{"compound": "amorphous HfO2 with 6.7 OH per nm²", "system": "band of the Si-O stretch of O bonded to Hf and Si (one mode per cell) at the reacting site after the step O-H* + SiMe3(NMe2) → O-SiMe3* + HNMe2, 1.2 nm² cell", "method": "rev-vdW-DF2", "remark": "such values missed their lab check in r2SCAN+rVV10; one small patch, and a learned potential made the glass; the product may have lower forms", "harmonic wavenumber [cm-1]": 925}
{"compound": "α-cristobalite SiO2(101) surface with 4.9 single silanol groups per nm²", "system": "band of the antisymmetric deformation of CH3 bonded to N (12 modes per cell) at the reacting site after the step Zr-O-H* + Hf(NMe2)4 → Zr-O-Hf(NMe2)3* + HNMe2 (earlier: ZrCl4 binds at O-H and loses Cl as HCl, then H2O replaces the grafted group's Cl with OH, releasing HCl (three times)), 1.6 nm² cell", "method": "r2SCAN+rVV10", "remark": "such values missed their lab check in r2SCAN+rVV10; the product may have lower forms", "harmonic wavenumber (intensity-weighted mean) [cm-1]": 1474, "harmonic wavenumber with D in place of H [cm-1]": 1062}
{"compound": "wurtzite GaN", "space_group": "#186", "system": "interstitial nitrogen paired with phosphorus on the nitrogen site (N_i–P_N), charge 0, Cs symmetry, local vibrational mode: the 2nd highest of 4", "method": "DFT-r2SCAN", "harmonic wavenumber [cm-1]": 802, "harmonic wavenumber (¹⁵N in place of ¹⁴N at the defect's N) [cm-1]": 788}
{"compound": "Si(100)-(2×1) with the dangling bond of each dimer atom saturated by H", "system": "band of the skeletal bend at CH bonded to two C and Si (mixed with the skeletal bend at CH bonded to two C; the higher in wavenumber of 2 such; one mode per cell) at the reacting site after the step Si-H* + CoCp2 → Si-C5H5* + CoH(C5H5), 1.2 nm² cell", "method": "DFT-PBEsol", "remark": "the product may have lower forms", "harmonic wavenumber [cm-1]": 814}
{"compound": "(2×2)-O/Ir(111), 0.25 ML in fcc hollow sites", "system": "band of the bend of CH bonded to two C and Ru (mixed with the C-C stretch of CH bonded to two C and Ru; the 5th highest in wavenumber of 7 such; 7 modes per cell) at the reacting site after the step RuCp2 → C10H9Ru* + H* (RuCp2 dissociates at a C-H bond of a ring), 1.0 nm² cell", "method": "rev-vdW-DF2", "remark": "such values missed their lab check in r2SCAN+rVV10; the product may have lower forms", "harmonic wavenumber (intensity-weighted mean) [cm-1]": 1014}
{"compound": "4H-SiC", "system": "magnesium on the silicon site paired with gallium on the silicon site (Mg_Si–Ga_Si), 4H polytype, charge 0, Cs symmetry, local vibrational mode: the 3rd highest of 3, mostly of atoms other than the defect's Mg, in a phonon gap", "method": "HSE06 at r2SCAN's lattice", "remark": "its lab check passed, but had no case like this", "harmonic wavenumber [cm-1]": 643}
{"compound": "zinc-blende InP", "space_group": "F-43m", "system": "N on P's site next to a vacancy of P, charge +1, C1 symmetry, local vibrational mode: the 2nd highest of 3", "method": "HSE06 at r2SCAN's lattice", "remark": "the structure may be metastable in r2SCAN", "harmonic wavenumber (64-site cell, one k-point) [cm-1]": 428}
{"compound": "hydroxylated α-Al2O3(0001) surface with 15.3 bridging OH groups per nm²", "system": "band of the O-H stretch of hydrogen-bonded OH bonded to two Al (the lower in wavenumber of 2 such; one mode per cell) at the reacting site after the step O-H* + SiPh(OMe)3 → O-SiPh(OMe)2* + MeOH, 1.4 nm² cell", "method": "DFT-PBEsol", "remark": "such values missed their lab check in r2SCAN+rVV10; the product may have lower forms", "harmonic wavenumber [cm-1]": 3401}
{"compound": "NH2/NH-terminated β-Si3N4(0001) (6.0 NH2 nm⁻², 6.0 NH nm⁻²)", "system": "band of the wag of NH2 bonded to Hf and Si (mixed with the Si-N stretch of NH2 bonded to Hf and Si; the 2nd highest in wavenumber of 3 such; one mode per cell) at the reacting site after the step N-HfCl3* + N2H4 → N-HfCl2(NHNH2)* + HCl (earlier: HfCl4 binds at N-H and loses Cl as HCl), 1.5 nm² cell", "method": "rev-vdW-DF2", "remark": "such values missed their lab check in r2SCAN+rVV10; the product may have lower forms", "harmonic wavenumber [cm-1]": 818}
{"compound": "clean Ru(0001) surface", "system": "band of the umbrella of CH3 bonded to Al (one mode per cell) at the reacting site after the step AlMe2(OiPr) → AlMe(OiPr)* + Me*, 1.0 nm² cell", "method": "r2SCAN+rVV10", "remark": "such values missed their lab check in r2SCAN+rVV10; the product may have lower forms", "harmonic wavenumber [cm-1]": 1181, "harmonic wavenumber with D in place of H [cm-1]": 926}
{"compound": "amorphous InGaZnO4 with 6.9 OH/nm²", "system": "band of the Si-Cl stretch of Cl bonded to Si (mixed with the skeletal bend at Si bonded to Cl, two O and Si; the lower in wavenumber of 2 such; one mode per cell) at the reacting site after the step O-H* + O-Si(SiCl3)Cl2* → (O)2Si(SiCl3)Cl* + HCl (earlier: Si2Cl6 binds at O-H and loses Cl as HCl; SiCl3 = trichlorosilyl), 1.2 nm² cell", "method": "r2SCAN+rVV10", "remark": "such values missed their lab check in r2SCAN+rVV10; one small patch, and a learned potential made the glass; the product may have lower forms", "harmonic wavenumber [cm-1]": 456, "harmonic wavenumber with D in place of H [cm-1]": 459}
{"compound": "bixbyite Y2O3", "system": "zirconium on the yttrium site paired with aluminum on the yttrium site (Zr_Y–Al_Y), charge +2, C1 symmetry, local vibrational mode: the only one found about its light atoms, mainly a stretch of O-Al", "method": "HSE06 at r2SCAN's lattice", "remark": "its lab check passed, but had no case like this; may lie within the host's longitudinal optical band", "harmonic wavenumber [cm-1]": 624}
{"compound": "zinc-blende GaP", "system": "hydrogen in an interstitial position paired with magnesium on the gallium site (H_i–Mg_Ga), charge 0, Cs symmetry, local vibrational mode: the highest of 6, mainly a stretch of P-H", "method": "DFT-r2SCAN", "remark": "the cell may be too small; rough, as the stretch pulls hard on its neighbours", "harmonic wavenumber [cm-1]": 2527, "harmonic wavenumber (64-site cell, one k-point) [cm-1]": 2443, "harmonic wavenumber (D in place of the defect's H) [cm-1]": 1810}